DFT results

1. cubic AlCoMn2 (F-43m, cubic), Au incorporated on the Co sublattice, 1 in 8: HSE (remark: doubtful: the moment doesn't fit the electron count, so bands are partly filled on this k-mesh) computed energy of the lowest unoccupied state relative to the highest occupied state 0.000 eV, total magnetic moment per cell 66.75 Bohr magnetons, largest atomic spin magnetic moment 3.858 Bohr magnetons
2. cubic Au2Pb (Fd-3m, cubic), Bi incorporated on the Pb sublattice, 25% Bi: LDA computed energy of the lowest unoccupied state relative to the highest occupied state 0.000 eV
3. orthorhombic GeHfPt (Pnma, orthorhombic), neutral H interstitial, 24-atom cell: HSE computed energy of the lowest unoccupied state relative to the highest occupied state 0.000 eV
4. trigonal Al2B6N5P3 (P3m1, trigonal), S incorporated on the P sublattice (site 1 of 3), 16.7% S: LDA computed energy of the lowest unoccupied state relative to the highest occupied state 0.000 eV
5. monoclinic HfPt2Se3Te3 (Cm, monoclinic), Cl incorporated on the Te sublattice (site 3 of 3), 1 in 12: optB88-vdW computed energy of the lowest unoccupied state relative to the highest occupied state 0.000 eV
6. HgZn2Te3 (C2), Ga substituting for Hg, 1 in 4: GGA-PBEsol computed energy of the lowest unoccupied state relative to the highest occupied state 0.000 eV
7. mcbirneyite (Cu3O8V2), Re incorporated on the vanadium sublattice, 1 in 4: HISS computed energy of the lowest unoccupied state relative to the highest occupied state 0.849 eV, total magnetic moment per cell 4 Bohr magnetons, largest atomic spin magnetic moment 0.807 Bohr magnetons
8. YAP (AlO3Y), W incorporated on the Al sublattice, 1 in 8: HISS computed energy of the lowest unoccupied state relative to the highest occupied state 3.644 eV, total magnetic moment per cell 3 Bohr magnetons
9. ThS2 (Fm-3m), neutral Th interstitial, 48-atom cell: revPBE0 computed energy of the lowest unoccupied state relative to the highest occupied state 1.999 eV
10. Ba2CaS3 (P-3m1), P substituting for S (next to 3 Ba and 3 Ca), 1 in 12: HSE computed energy of the lowest unoccupied state relative to the highest occupied state 1.254 eV, total magnetic moment per cell 1 Bohr magnetons, largest atomic spin magnetic moment 0.319 Bohr magnetons
11. monoclinic PbSn4Te5 (C2/m, monoclinic), neutral interstitial Pb, 30-atom cell: r²SCAN computed energy of the lowest unoccupied state relative to the highest occupied state 0.000 eV
12. monoclinic Ga8In2P5Sb5 (Cm, monoclinic), Pb incorporated on the In sublattice (next to 2 P and 2 Sb), 1 in 4: HSE computed energy of the lowest unoccupied state relative to the highest occupied state 0.000 eV
13. pyrite-type O2Pb (Pa-3, cubic): sX-LDA computed energy of the lowest unoccupied state relative to the highest occupied state 0.000 eV
14. tetragonal As2Ga3Sb (P-4m2, tetragonal), neutral Sb monovacancy, 24-atom cell: WC computed energy of the lowest unoccupied state relative to the highest occupied state 0.000 eV
15. Mn2HfWO8 (Cmmm), N substituting for O (next to 2 Mn and 1 W), 1 in 16: HSE (remark: not the ground state) computed energy of the lowest unoccupied state relative to the highest occupied state 0.000 eV, total magnetic moment per cell 15 Bohr magnetons, largest atomic spin magnetic moment 3.740 Bohr magnetons
16. Ga7P3As2Sb2 (Cm): HSE computed energy of the lowest unoccupied state relative to the highest occupied state 0.177 eV
17. tetragonal GeO8Ti3 (P-4m2, tetragonal), Nb incorporated on the Ti sublattice (site 1 of 2), 1 in 12: HSE computed energy of the lowest unoccupied state relative to the highest occupied state 0.000 eV
18. orthorhombic CdCu2S4Sn (Pmn21, orthorhombic): evGW0@r2SCAN computed energy of the lowest unoccupied state relative to the highest occupied state 0.318 eV
19. orthorhombic AsBi3S6 (Cmc21, orthorhombic), Sb incorporated on the S sublattice (next to 1 As and 3 Bi), 1 in 24: BLYP computed energy of the lowest unoccupied state relative to the highest occupied state 0.000 eV
20. trigonal Hg5S3Se3Zn (P3m1, trigonal), P incorporated on the S sublattice (site 3 of 3), 1 in 9: r²SCAN computed energy of the lowest unoccupied state relative to the highest occupied state 0.000 eV
21. rhombohedral Al7As6Sb (R3m, rhombohedral), neutral As monovacancy (site 5 of 6), 42-atom cell: HSE computed energy of the lowest unoccupied state relative to the highest occupied state 0.000 eV, total magnetic moment per cell 1 Bohr magnetons, largest atomic spin magnetic moment 0.097 Bohr magnetons
22. hexagonal AlN3Ti4 (P63/mmc, hexagonal), Fe incorporated on the Ti sublattice (6-fold site), 12.5% Fe: HSE03 (remark: doubtful: the moment doesn't fit the electron count, so bands are partly filled on this k-mesh) computed energy of the lowest unoccupied state relative to the highest occupied state 0.000 eV, total magnetic moment per cell 4.5 Bohr magnetons, largest atomic spin magnetic moment 3.718 Bohr magnetons
23. rhombohedral AlAs6In6Sb (R3m, rhombohedral), P incorporated on the As sublattice (site 6 of 6), 5.56% P: HSE computed energy of the lowest unoccupied state relative to the highest occupied state 0.070 eV
24. monoclinic F2OV (P21/c, monoclinic), Cl incorporated on the O sublattice, 1 in 8: r2SCAN0 computed energy of the lowest unoccupied state relative to the highest occupied state 4.608 eV, total magnetic moment per cell 9 Bohr magnetons, largest atomic spin magnetic moment 1.605 Bohr magnetons